Task: estimate the r2SCAN+rVV10 result for the (001) surface of KTh$_{2}$C$_{2}$Te$_{2}$ (C2/m) (another cut).
Answer: surface energy 0.87 J/m2

Task: estimate the r2SCAN meta-GGA result for the (112) surface of NbAs (I41md).
Answer: surface energy 1.92 J/m2

Task: estimate the VASP (PBEsol with hybrid band edges) result for CuI with 20% CuBr, doped with 10^17.3 cm⁻³ Li, grown at 270 °C with anion share 0.8.
Answer: log10 of the holes per cm³ 18.68 and log10 of the compensating charge per cm³ 17.69

Q: What does DFT (PBE) give for ordered Ba$_{0.5}$Sr$_{0.5}$Pt$_{2}$ (F-43m)?
A: The density is 13.23 g/cm³, the energy above competing phases is 13 meV/atom, the cohesive energy is 5.07 eV/atom and the states at Fermi level is 0.73 per eV per atom.

Q: What does r2SCAN meta-GGA give for the thallium calcium oxide Tl$_{2}$CaO$_{4}$ (Cmcm)?
A: The net magnetic moment is 0.00 μB/atom.

Task: estimate the band alignment in G0W0 (on r2SCAN's bands) result for the (010) surface of LuBiO4 (Cmmm).
Answer: ionisation energy by G0W0 8.64 eV and electron affinity by G0W0 at the most stable face 6.86 eV

Task: estimate the HSE06 hybrid DFT result for ordered Ga$_{0.8}$Al$_{0.2}$As (Cmc2$_{1}$).
Answer: calculated band gap 1.68 eV
Measurements on Ga0.8Al0.2As (alloy, F-43m) find a band gap of 1.7 eV (film, host layers of quantum well solar cell).

Task: estimate the HSE06+D3 result for ZrNF (zirconium nitride fluoride) (P4/nmm).
Answer: formation energy -2.65 eV/atom